DFT results

Calculations on Nb14CoAl6C7 [P6_3/m, #176] with r²SCAN yield an average volume per atom of 14.5 Å³/atom.
With r²SCANh, we obtain for Sc2TeSe2 [Immm, #71] an average volume per atom of 27.0 Å³/atom.
Calculations on LuPaO4 [I4_1/amd, #141] with HSE06 yield a calculated smallest direct band-gap energy Eg,dir of 4.59 eV, a calculated density of 10.43 g/cm³ and a decomposition energy ΔEd (compound minus competing phases) of -120 meV per atom.
With r²SCAN, we obtain for Fe4BeSbAs [P4/mbm] a G of 63 GPa and a modulus of elasticity of 158 GPa.
Calculations on the (150) surface of TiNiB2 [Cmcm] (no spin) with r²SCAN yield a surface energy σ of 2.86 J/m².
With r²SCAN, we obtain for Sr2Pt2Al [P3_121, #152] a calculated density of 8.25 g/cm³, a decomposition energy ΔEd (compound minus competing phases) of 15 meV per atom, a cohesive energy per atom of 4.66 eV per atom and a density of states at the Fermi level of 0.61 per eV per atom.
With r²SCAN+D4, we obtain for BiCu2AsS4 [Pmn21] an average volume per atom of 20.2 Å³/atom.
With r²SCAN, we obtain for the (511) surface of TaNb2Re3 [Cmmm] a surface energy σ of 3.45 J/m².
Calculations on normal spinel magnesium gallate with HSE06 yield a calculated band gap of 5.15 eV.
With r²SCAN, we obtain for Zr13Pd11Cu2Pb13 [R3] an average volume per atom of 22.1 Å³/atom.
Calculations on Ti3O3N2 [Cmcm, #63] with the study of doping limits (r²SCAN, against HSE06's band edges) yield an EF − EV at the p-type doping limit of 2.03 eV and an n-type doping limit below the conduction band minimum of 0.77 eV.
With r²SCAN, we obtain for Mn2Bi [Cmcm, #63] a G of 20 GPa and a modulus of elasticity of 49 GPa.
With PBEsol, we obtain for Ti2Pd2In [P4/mbm, #127] a total magnetic moment per atom of 0.00 μB per atom.
With r²SCAN, we obtain for a neutral strontium vacancy (V_Sr) in SrSn [Cmcm, #63] (Sr-rich conditions) a ΔEf of 2.10 eV.
Calculations on Li7CuSi4O12 [P1, #1] with r²SCAN yield a G of 50 GPa and a modulus of elasticity of 124 GPa.
With r²SCAN, we obtain for MgNi [Fd-3m, #227] an average volume per atom of 14.8 Å³/atom.
Calculations on a neutral platinum vacancy (V_Pt) in YPt8 [I4/mmm, #139] with r²SCAN yield a change in total cell magnetization due to one vacancy of 0.00 μ_B.
Calculations on the (1-11) surface of Ti8GeSi7 [P-1] with r²SCAN yield an E_vac − EF of 4.44 eV.
With r²SCAN, against HSE06's band edges, we obtain for a hydrogen interstitial (H_i) in Be4Si3C5 [I-4m2, #119] a defect formation energy of interstitial hydrogen in the +1 charge state for EF at the top of the valence band of 0.63 eV.
With LDA, we obtain for cubic antiperovskite Ni3CuN (compare: elements) a DFT-LDA atomic volume of 9.68 Å³/atom, a LDA formation energy of -0.146 eV per atom and a highest LDA on-site magnetic moment of 0.00 μ_B.
Calculations on GeSi5C6 [P3m1, #156] with r²SCAN+rVV10 yield a bulk modulus of 223 GPa.
Calculations on the (101) surface of Ho16Ga31Sb [Cm] with r²SCAN (remark: on the Ga3Sb side of (101), next to Ga and Ho) yield an EFS(H2 dissociation, adjacent fragments, r²SCAN) of -0.46 eV.
With r²SCAN, we obtain for Mg2FeTi3N6 [C2/m, #12] a formation energy per atom of -1.38 eV per atom.
Calculations on the Ruddlesden-Popper Sr2HfO4(001) surface with r²SCAN yield a surface energy σ of 0.94 J/m².
With r²SCAN, we obtain for RaCuAl4Si2 [R-3m, #166] a calculated band gap of 0.00 eV.
With r²SCAN, we obtain for the (100) surface of MnNiRh2Ga2 [Immm] a surface energy σ of 1.62 J/m².
Calculations on Co3Si [Pmmm] with r²SCAN yield a total magnetic moment per atom of 1.08 μB per atom.
Calculations on GdCu8Cd3GaGe3Te4Se12 [Pm, #6] with HSE06 yield a calculated band gap of 0.88 eV.
With r²SCAN, we obtain for Ba3SrTi6HO13 [Cmmm, #65] a formation energy per atom of -3.08 eV per atom.
With r²SCAN, we obtain for ordered LiBaMgAlGe0.5Si0.5N4 [P1, #1] a calculated density of 4.48 g/cm³, a decomposition energy ΔEd (compound minus competing phases) of 53 meV per atom and a cohesive energy per atom of 4.64 eV per atom.
Calculations on the (11-20) surface of Zn3Ga2N4 [P63/mmc] with r²SCAN yield a surface energy σ of 1.60 J/m².
With r²SCAN+rVV10, we obtain for Be3Zn5As4I4 [P1, #1] a G of 20 GPa and a modulus of elasticity of 51 GPa.